Simulation summary

Ga1 In2 Sb3 (space group I-4m2) / r²SCAN / wavenumber of the lowest-lying optical phonon at the Brillouin zone centre (negative if imaginary): 41.07 cm-1 / direction-averaged lattice contribution to the thermal conductivity at 300 K: 11.84 W/(m K) / κ_lat ⊥ c at 300 K: 12.77 W/(m K) / c-axis lattice thermal conductivity at 300 K: 9.979 W/(m K) / isotropic average of the lattice thermal conductivity tensor at 300 K in the absence of isotopic disorder: 11.94 W/(m K)
Cl6 Cs1 Cu2 Rh1 (space group R-3), at 6 GPa / PBEsol / wavenumber of the lowest-lying optical phonon at the Brillouin zone centre (negative if imaginary): 32.20 cm-1
diplatinum silicide (space group I4/mmm) / PBEsol / wavenumber of the lowest-lying optical phonon at the Brillouin zone centre (negative if imaginary): 136.6 cm-1
C1 Ge1 Sn2 (space group R3m) / PBEsol / wavenumber of the lowest-lying optical phonon at the Brillouin zone centre (negative if imaginary): 35.87 cm-1
thallium(I) selenide (space group P-3m1), on the lattice of In2Se / HSE06 / wavenumber of the lowest-lying optical phonon at the Brillouin zone centre (negative if imaginary): 65.11 cm-1
Au3 Ru1 (space group Cmmm) / BEEF-vdW / wavenumber of the lowest-lying optical phonon at the Brillouin zone centre (negative if imaginary): 39.57 cm-1
Pt2 Ta1 (space group Cmcm), -0.75% uniaxial strain along [100] / PBEsol / wavenumber of the lowest-lying optical phonon at the Brillouin zone centre (negative if imaginary): -43.15 cm-1
ZnBi2ZrO6 (space group R3) / r²SCAN+D3(BJ)-ATM / wavenumber of the lowest-lying optical phonon at the Brillouin zone centre (negative if imaginary): 77.58 cm-1 / average ε∞: 5.531 / direction-averaged n(0): 2.352 / linear birefringence (e-ray index minus o-ray index): -0.089
Fe1 Ti4 (space group I4/m), +1.6% biaxial strain in the (001) plane / r²SCAN / wavenumber of the lowest-lying optical phonon at the Brillouin zone centre (negative if imaginary): 82.41 cm-1
Pd2Au2Zn (space group I4/mmm) / r²SCAN / wavenumber of the lowest-lying optical phonon at the Brillouin zone centre (negative if imaginary): 65.99 cm-1
InGaSe2Te (space group Cm) / rVV10 / wavenumber of the lowest-lying optical phonon at the Brillouin zone centre (negative if imaginary): 12.26 cm-1
Pt1 Si3 Sr1 (space group I4mm) / HSE06 / wavenumber of the lowest-lying optical phonon at the Brillouin zone centre (negative if imaginary): 124.8 cm-1